DFT results

compound	symmetry	system	theory	remark	electron effective mass [electron masses]
NaBaLaBr6	P3	+1% biaxial strain in the (0001) plane	HSE	doubtful: the differences between the cells may be largely numerical noise or rounding	1.23
InAl$_{4}$P$_{4}$Sb	No. 160	biaxial ε$_{∥}$ = +3%, (0001) plane	HSE	-	0.37
C$_{6}$Al$_{2}$Cl$_{10}$N$_{2}$S$_{4}$	No. 2	P = 1.5 GPa	r²SCAN+rVV10	doubtful	1.82
tetragonal CHN	No. 107	-	PBEsol+D3(BJ)	-	1.26
C$_{4}$Br$_{4}$S$_{3}$	No. 2	P = 3 GPa	GLLB-SC	-	1.27
K2NiF4-type calcium orthogermanate	-	biaxial ε$_{∥}$ = -1.5%, (001) plane	r²SCAN	-	0.44
C$_{7}$H$_{3}$ClN$_{2}$O$_{2}$	No. 2	-	HSE06+D3(BJ)	doubtful	8.68
W$_{2}$Mo$_{2}$SeTe$_{7}$	No. 156	-1% [1$\bar{1}$00] uniaxial strain	r²SCAN+rVV10	-	0.75
Ag$_{4}$CuCl$_{5}$	No. 160	-	AM05	-	0.26
Li$_{2}$AgAsI$_{6}$	No. 148	P = 4 GPa	HSE	doubtful	0.39
C$_{4}$H$_{12}$P$_{10}$S$_{8}$	No. 2	P = 2 GPa	N12	-	1.42
TaNbN$_{2}$	No. 44	-	vdW-DF2	-	0.52